DFT results

With r2SCAN+rVV10, we obtain for one gallium atom adsorbed on a 1T-phase PtS2 monolayer (remark: may depend on the cell and k-mesh) a shortest adatom–S bond length at the global-minimum site of 2.72 Å, a perpendicular height over the clean surface's highest atom, in the most favorable site of 1.85 Å, a net Bader charge at the lowest-energy adsorption site of 0.64 e and an absolute Hirshfeld spin moment of the adatom at its most stable site of 0.00 Bohr magnetons. With r2SCAN+rVV10, we obtain for a single Sn adatom on monolayer WS2 a shortest adatom–S bond length at the global-minimum site of 2.56 Å, a perpendicular height over the clean surface's highest atom, in the most favorable site of 2.55 Å, a net Bader charge at the lowest-energy adsorption site of 0.27 e and an absolute Hirshfeld spin moment of the adatom at its most stable site of 1.40 Bohr magnetons.